With optB86b-vdW, we obtain for a 5-layer stack of WSe2 in AbA BcB AbA BaB CbC stacking (sites lettered from the bottom, anions in capitals) (remark: not checked against measurements) an interlayer distance between the facing atomic planes of layers 1 and 2 from the bottom of 3.197 Å, an interlayer distance between the facing atomic planes of layers 2 and 3 from the bottom of 3.198 Å, an interlayer distance between the facing atomic planes of layers 3 and 4 from the bottom of 3.188 Å and an interlayer distance between the facing atomic planes of layers 4 and 5 from the bottom of 3.198 Å.
Calculations on a vdW stack of 5 MoS2 monolayers ordered AbA/BcB/AbA/BcB/AbA from the bottom up (sites lettered from the bottom, anions in capitals) with LDA (remark: not checked against measurements) yield an interlayer distance between the facing atomic planes of layers 1 and 2 from the bottom of 2.889 Å, an interlayer distance between the facing atomic planes of layers 2 and 3 from the bottom of 2.900 Å, an interlayer distance between the facing atomic planes of layers 3 and 4 from the bottom of 2.900 Å and an interlayer distance between the facing atomic planes of layers 4 and 5 from the bottom of 2.889 Å.
Calculations on a 5-layer stack of WS2 in AbA BaB AcA CaC AcA stacking (sites lettered from the bottom, anions in capitals) with LDA (remark: not checked against measurements) yield an interlayer distance between the facing atomic planes of layers 1 and 2 from the bottom of 2.948 Å, an interlayer distance between the facing atomic planes of layers 2 and 3 from the bottom of 2.941 Å, an interlayer distance between the facing atomic planes of layers 3 and 4 from the bottom of 2.951 Å and an interlayer distance between the facing atomic planes of layers 4 and 5 from the bottom of 2.948 Å.